First-principles data

formula  case  theory  remark  ¹⁷O quadrupolar coupling constant C_Q [MHz]  EFG tensor asymmetry
amorphous InGaZnO4 (a-InGaZnO4)  O atom (bonded to 1 In, 1 Ga and 1 Zn; to 2 In, 1 Ga and 1 Zn without the defect; 2.54 Å from the defect) at an O vacancy holding one H (charge -1; as H on metal; the missing O was bonded to 3 In and 1 Zn; nearest metals Zn at 1.6 Å, In at 2.0 Å, In at 2.3 Å, In at 2.5 Å and Ga at 3.6 Å)  r2SCAN  such values missed their lab check; a learned potential made the glass; metals trap two of the electrons, and in HSE06 such forms are almost never as stable as charge +1  4.65  0.35